Simulation summary

## Si vacancy near the Ge/Si(001) interface with the Ge pseudomorphic, 3.4 Å into the Si from interface 1, at a site bonded to 4 Si
TASK results
remark: one site in one model; shallow levels aren't counted
stable charge state throughout the Ge band gap: -2 e